Computed values

[r2SCAN+rVV10] Zn2SnSe4 in I-42m, neutral Se vacancy, 35-atom cell, from the pure elements (remark: doubtful: it includes the strain energy of another functional's geometry): formation enthalpy = 2.03 eV
[HSE06 hybrid DFT] monoclinic Ga6NAs4Sb in Cm, neutral Vac(As) (site 2 of 4), 36-atom supercell, referenced to the pure elements (remark: doubtful: it includes the strain energy of another functional's geometry): formation enthalpy = 1.81 eV
[r2SCAN+rVV10] W6IrCo in Pm-3, neutral Co-on-Ir antisite, 32-atom cell, from the pure elements: formation enthalpy = 0.63 eV
[r2SCAN meta-GGA] Ag3Cu4 in R3, neutral Ag vacancy, 28-atom cell, Ag-rich: formation enthalpy = 0.80 eV
[r2SCAN meta-GGA] rhombohedral Li2TlBiCl6 in R-3, neutral Tl(i), 30-atom supercell, referenced to the pure elements: formation enthalpy = 0.71 eV
[MS1] SrPt4B in P6/mmm, neutral Pt vacancy (6-fold site), 36-atom cell, from the pure elements (remark: doubtful: it includes the strain energy of another functional's geometry): formation enthalpy = 0.68 eV
[r2SCAN+SOC] HfZr2Rh2NiAl3 in Cm, neutral Rh vacancy, 27-atom cell, from the pure elements (remark: doubtful: it includes the strain energy of another functional's geometry): formation enthalpy = 2.78 eV
[PET-OMat-S (machine-learned potential)] Pt9Zn2In in P4/mmm, neutral Pt vacancy (site 2 of 4), 24-atom cell, from the pure elements: formation enthalpy = 1.09 eV
[GGA-PBEsol] orthorhombic NiZnGa in Pmmm, neutral Vac(Ni), 36-atom supercell, referenced to the pure elements: formation enthalpy = 1.45 eV
[r2SCAN+D3(BJ)] monoclinic Sr2AgAuO4 in C2/m, neutral Ag(Sr), 24-atom supercell, referenced to the pure elements (remark: doubtful: it includes the strain energy of another functional's geometry): formation enthalpy = 6.97 eV
[DFT-LDA] hexagonal tricesium arsenide in P63cm, neutral Vac(Cs) (next to 4 As and 8 Cs), 24-atom supercell, Cs-rich conditions (remark: doubtful: it includes the strain energy of another functional's geometry): formation enthalpy = 1.01 eV
[r2SCAN meta-GGA] Hf3Ru4Fe in P4/mmm, neutral Hf vacancy (8-fold site), 32-atom cell, from the pure elements: formation enthalpy = 5.38 eV
[r2SCAN meta-GGA] monoclinic In4GaAl2As7 in Cm, neutral Vac(As) (site 1 of 7), 42-atom supercell, referenced to the pure elements (remark: doubtful): formation enthalpy = 3.39 eV
[r2SCAN+rVV10] orthorhombic NiAg2Cu5 in Pmmm, neutral Vac(Ni), 32-atom supercell, referenced to the pure elements: formation enthalpy = 1.21 eV
[r2SCAN+D3(BJ)] rhombohedral CsNaPb2Br6 in R3, neutral Li(i), 30-atom supercell, referenced to the pure elements (remark: doubtful: it includes the strain energy of another functional's geometry): formation enthalpy = -0.66 eV
[OFR2] CoHfF6 in Fm-3m, neutral Co interstitial, 32-atom cell, from the pure elements (remark: doubtful: it includes the strain energy of another functional's geometry): formation enthalpy = 3.70 eV